r²SCAN-L run on Pd4CuNiIn6 (space group I4/mmm) (remark: doubtful: it includes the strain energy of another functional's geometry) finished: energy of mixing from Pd2CuIn3 and Pd2NiIn3 in the P4/mmm structure = -0.308 meV/atom